{"formula": "junction between Al₀.₄₃₇₅Ga₀.₅₆₂₅As₀.₇₅Sb₀.₂₅ and AlSb₀.₂₅As₀.₇₅, coherently strained to (001)-oriented InP", "xc": "HSE06+SOC", "conduction band offset E_c(second layer) − E_c(first layer) [eV]": -0.0502, "valence band offset E_v(first layer) − E_v(second layer) [eV]": 0.290, "computed bandgap of the first layer [eV]": 1.26, "computed bandgap of the second layer [eV]": 1.50}
{"formula": "Al0.0625Ga0.9375P/In0.1875Ga0.8125As0.375P0.625 on GaP(110)", "xc": "HSE06+SOC", "conduction band offset E_c(second layer) − E_c(first layer) [eV]": -0.302, "valence band offset E_v(first layer) − E_v(second layer) [eV]": -0.499, "computed bandgap of the first layer [eV]": 2.22, "computed bandgap of the second layer [eV]": 1.42}
{"formula": "In0.1875Ga0.8125As/AlP0.625Sb0.375 on AlP0.625Sb0.375(110)", "xc": "HSE06+SOC", "conduction band offset E_c(second layer) − E_c(first layer) [eV]": 0.254, "valence band offset E_v(first layer) − E_v(second layer) [eV]": 0.177, "computed bandgap of the first layer [eV]": 0.988, "computed bandgap of the second layer [eV]": 1.42}
{"formula": "junction between Mg₀.₂₅Cd₀.₇₅Se and Mg₀.₈₁₂₅Cd₀.₁₈₇₅Se, coherently strained to (001)-oriented ZnTe", "xc": "HSE06+SOC", "conduction band offset E_c(second layer) − E_c(first layer) [eV]": 0.692, "valence band offset E_v(first layer) − E_v(second layer) [eV]": 0.375, "computed bandgap of the first layer [eV]": 1.84, "computed bandgap of the second layer [eV]": 2.91}
{"formula": "In0.25Al0.1875Ga0.5625As/Al0.1875Ga0.8125As on GaAs(001)", "xc": "HSE06+SOC", "conduction band offset E_c(second layer) − E_c(first layer) [eV]": 0.158, "valence band offset E_v(first layer) − E_v(second layer) [eV]": 0.111, "computed bandgap of the first layer [eV]": 1.26, "computed bandgap of the second layer [eV]": 1.53}
{"formula": "junction between Na₀.₅K₀.₅TaO₃ and BiScO₃, coherently strained to (001)-oriented BiScO₃", "xc": "a dielectric-dependent hybrid+SOC", "remark": "this method failed a lab check: barrier for electrons", "conduction band offset E_c(second layer) − E_c(first layer) [eV]": 0.480}
{"formula": "In0.0625Ga0.9375N/Al0.125Ga0.875N on GaN(0001)", "xc": "HSE06+SOC", "conduction band offset E_c(second layer) − E_c(first layer) [eV]": 0.320, "computed bandgap of the first layer [eV]": 2.96, "computed bandgap of the second layer [eV]": 3.47}
{"formula": "Al0.0625Ga0.9375As/Al0.25Ga0.75As0.8125Sb0.1875 on GaAs(001)", "xc": "HSE06+SOC", "conduction band offset E_c(second layer) − E_c(first layer) [eV]": 0.192, "valence band offset E_v(first layer) − E_v(second layer) [eV]": -0.197, "computed bandgap of the first layer [eV]": 1.37, "computed bandgap of the second layer [eV]": 1.37}
{"formula": "In0.375Al0.625As0.625P0.375/GaAs on AlAs0.8125P0.1875(001)", "xc": "HSE06+SOC", "conduction band offset E_c(second layer) − E_c(first layer) [eV]": -0.107, "valence band offset E_v(first layer) − E_v(second layer) [eV]": -0.414, "computed bandgap of the first layer [eV]": 1.85, "computed bandgap of the second layer [eV]": 1.32}
{"formula": "LaInO3/SrZrO3 on BaSn0.5Ti0.5O3(001)", "xc": "a dielectric-dependent hybrid+SOC", "remark": "this method failed a lab check: barrier for electrons", "conduction band offset E_c(second layer) − E_c(first layer) [eV]": 0.344}
{"formula": "Zn0.75Mg0.25Se/MgS0.1875Se0.8125 on Hg0.0625Cd0.9375S(001)", "xc": "HSE06+SOC", "conduction band offset E_c(second layer) − E_c(first layer) [eV]": 0.443, "valence band offset E_v(first layer) − E_v(second layer) [eV]": 0.803, "computed bandgap of the first layer [eV]": 2.37, "computed bandgap of the second layer [eV]": 3.61}
{"formula": "junction between Ga₀.₉₃₇₅In₀.₀₆₂₅Sb and In₀.₂₅Al₀.₄₃₇₅Ga₀.₃₁₂₅Sb, coherently strained to (001)-oriented GaSb", "xc": "HSE06+SOC", "conduction band offset E_c(second layer) − E_c(first layer) [eV]": 0.416, "valence band offset E_v(first layer) − E_v(second layer) [eV]": 0.131, "computed bandgap of the first layer [eV]": 0.499, "computed bandgap of the second layer [eV]": 1.05}
{"formula": "junction between GaSb₀.₂₅As₀.₇₅ and In₀.₅₆₂₅Al₀.₃₇₅Ga₀.₀₆₂₅As₀.₉₃₇₅Sb₀.₀₆₂₅, coherently strained to (001)-oriented InP", "xc": "HSE06+SOC", "conduction band offset E_c(second layer) − E_c(first layer) [eV]": 0.0393, "valence band offset E_v(first layer) − E_v(second layer) [eV]": 0.399, "computed bandgap of the first layer [eV]": 0.600, "computed bandgap of the second layer [eV]": 1.04}
{"formula": "junction between Mg₀.₆₈₇₅Cd₀.₃₁₂₅S and Ga₀.₅₆₂₅Al₀.₄₃₇₅As, coherently strained to (110)-oriented Ge", "xc": "HSE06+SOC", "remark": "this method failed a lab check: barrier for electrons", "conduction band offset E_c(second layer) − E_c(first layer) [eV]": 0.382}
{"formula": "junction between GaSb and Ga₀.₉₃₇₅Al₀.₀₆₂₅Sb, coherently strained to (001)-oriented InAs", "xc": "HSE06+SOC", "conduction band offset E_c(second layer) − E_c(first layer) [eV]": 0.0134, "valence band offset E_v(first layer) − E_v(second layer) [eV]": 0.0281, "computed bandgap of the first layer [eV]": 0.610, "computed bandgap of the second layer [eV]": 0.652}
{"formula": "junction between Ca₀.₅Pb₀.₅Zr₀.₅Hf₀.₅O₃ and KTaO₃, coherently strained to (001)-oriented Ca₀.₅Pb₀.₅Zr₀.₅Hf₀.₅O₃", "xc": "a dielectric-dependent hybrid+SOC", "remark": "this method failed a lab check: barrier for electrons", "conduction band offset E_c(second layer) − E_c(first layer) [eV]": -1.75}
{"formula": "In0.75Al0.25As0.3125P0.125Sb0.5625/Cd0.75Mg0.25Te on MgSe0.1875Te0.8125(110)", "xc": "HSE06+SOC", "remark": "this method failed a lab check: barrier for electrons", "conduction band offset E_c(second layer) − E_c(first layer) [eV]": 0.877}
{"formula": "junction between Ga₀.₂₅Al₀.₇₅P and GaP, coherently strained to (001)-oriented Al₀.₀₆₂₅Ga₀.₉₃₇₅P", "xc": "HSE06+SOC", "conduction band offset E_c(second layer) − E_c(first layer) [eV]": 0.448, "valence band offset E_v(first layer) − E_v(second layer) [eV]": -0.444, "computed bandgap of the first layer [eV]": 2.21, "computed bandgap of the second layer [eV]": 2.21}
{"formula": "junction between Mg₀.₅₆₂₅Zn₀.₄₃₇₅Se and ZnSe₀.₈₇₅S₀.₁₂₅, coherently strained to (001)-oriented ZnSe", "xc": "HSE06+SOC", "conduction band offset E_c(second layer) − E_c(first layer) [eV]": -0.181, "valence band offset E_v(first layer) − E_v(second layer) [eV]": -0.377, "computed bandgap of the first layer [eV]": 2.92, "computed bandgap of the second layer [eV]": 2.37}
{"formula": "junction between LaInO₃ and PbZrO₃, coherently strained to (001)-oriented NdScO₃", "xc": "a dielectric-dependent hybrid+SOC", "remark": "this method failed a lab check: barrier for electrons", "conduction band offset E_c(second layer) − E_c(first layer) [eV]": -1.02}
{"formula": "In0.5625Ga0.4375As0.25P0.75/Al0.1875Ga0.8125As0.5625P0.4375 on GaAs(001)", "xc": "HSE06+SOC", "conduction band offset E_c(second layer) − E_c(first layer) [eV]": 0.300, "valence band offset E_v(first layer) − E_v(second layer) [eV]": -0.00961, "computed bandgap of the first layer [eV]": 1.52, "computed bandgap of the second layer [eV]": 1.81}
{"formula": "Zn0.1875Cd0.8125Se/Zn0.375Cd0.25Mg0.375S0.1875Se0.8125 on InP(001)", "xc": "HSE06+SOC", "conduction band offset E_c(second layer) − E_c(first layer) [eV]": 0.629, "valence band offset E_v(first layer) − E_v(second layer) [eV]": 0.355, "computed bandgap of the first layer [eV]": 1.46, "computed bandgap of the second layer [eV]": 2.44}
{"formula": "junction between In₀.₁₈₇₅Al₀.₀₆₂₅Ga₀.₇₅As and Al₀.₁₂₅Ga₀.₈₇₅As₀.₅₆₂₅Sb₀.₄₃₇₅, coherently strained to (001)-oriented GaAs", "xc": "HSE06+SOC", "conduction band offset E_c(second layer) − E_c(first layer) [eV]": 0.370, "valence band offset E_v(first layer) − E_v(second layer) [eV]": -0.487, "computed bandgap of the first layer [eV]": 1.12, "computed bandgap of the second layer [eV]": 1.00}
{"formula": "junction between Ga₀.₇₅Al₀.₂₅Sb and Ga₀.₄₃₇₅Al₀.₅₆₂₅Sb, coherently strained to (110)-oriented AlSb", "xc": "HSE06+SOC", "conduction band offset E_c(second layer) − E_c(first layer) [eV]": 0.279, "valence band offset E_v(first layer) − E_v(second layer) [eV]": 0.152, "computed bandgap of the first layer [eV]": 0.758, "computed bandgap of the second layer [eV]": 1.19}
{"formula": "junction between ZnS and ZnSe₀.₇₅S₀.₂₅, coherently strained to (001)-oriented Zn₀.₉₃₇₅Cd₀.₀₆₂₅S", "xc": "HSE06+SOC", "conduction band offset E_c(second layer) − E_c(first layer) [eV]": -0.155, "valence band offset E_v(first layer) − E_v(second layer) [eV]": -0.679, "computed bandgap of the first layer [eV]": 3.34, "computed bandgap of the second layer [eV]": 2.51}
{"formula": "junction between AlAs and AlP₀.₄₃₇₅As₀.₅₆₂₅, coherently strained to (001)-oriented GaAs", "xc": "HSE06+SOC", "conduction band offset E_c(second layer) − E_c(first layer) [eV]": -0.210, "valence band offset E_v(first layer) − E_v(second layer) [eV]": 0.152, "computed bandgap of the first layer [eV]": 1.97, "computed bandgap of the second layer [eV]": 1.91}
{"formula": "junction between In₀.₇₅Ga₀.₂₅As₀.₅P₀.₅ and Al₀.₂₅In₀.₇₅As, coherently strained to (001)-oriented InP", "xc": "HSE06+SOC", "conduction band offset E_c(second layer) − E_c(first layer) [eV]": 0.0593, "valence band offset E_v(first layer) − E_v(second layer) [eV]": -0.141, "computed bandgap of the first layer [eV]": 0.960, "computed bandgap of the second layer [eV]": 0.878}
{"formula": "In0.3125Ga0.6875As/In0.1875Ga0.8125As on GaAs(001)", "xc": "HSE06+SOC", "conduction band offset E_c(second layer) − E_c(first layer) [eV]": 0.102, "valence band offset E_v(first layer) − E_v(second layer) [eV]": 0.0544, "computed bandgap of the first layer [eV]": 0.878, "computed bandgap of the second layer [eV]": 1.03}
{"formula": "junction between K₀.₅Ag₀.₅Ta₀.₅Nb₀.₅O₃ and Sr₀.₅Ba₀.₅TiO₃, coherently strained to (001)-oriented SrTiO₃", "xc": "a dielectric-dependent hybrid+SOC", "remark": "this method failed a lab check: barrier for electrons", "conduction band offset E_c(second layer) − E_c(first layer) [eV]": 0.158}
{"formula": "Al0.5625Ga0.4375P/Al0.1875Ga0.8125As on GaAs0.75P0.25(001)", "xc": "HSE06+SOC", "conduction band offset E_c(second layer) − E_c(first layer) [eV]": 0.302, "valence band offset E_v(first layer) − E_v(second layer) [eV]": -0.645, "computed bandgap of the first layer [eV]": 1.93, "computed bandgap of the second layer [eV]": 1.59}
{"formula": "junction between Mg₀.₆₈₇₅Zn₀.₃₁₂₅Se and Zn₀.₆₂₅Mg₀.₃₇₅S₀.₀₆₂₅Se₀.₆₈₇₅Te₀.₂₅, coherently strained to (001)-oriented Zn₀.₆₂₅Mg₀.₃₇₅S₀.₀₆₂₅Se₀.₆₈₇₅Te₀.₂₅", "xc": "HSE06+SOC", "conduction band offset E_c(second layer) − E_c(first layer) [eV]": -0.116, "valence band offset E_v(first layer) − E_v(second layer) [eV]": -0.717, "computed bandgap of the first layer [eV]": 3.02, "computed bandgap of the second layer [eV]": 2.19}
{"formula": "Si0.78125Ge0.125Sn0.09375/Si0.46875Ge0.53125 on Ge(001)", "xc": "HSE06+SOC", "conduction band offset E_c(second layer) − E_c(first layer) [eV]": 0.151, "valence band offset E_v(first layer) − E_v(second layer) [eV]": -0.0932, "computed bandgap of the first layer [eV]": 0.623, "computed bandgap of the second layer [eV]": 0.681}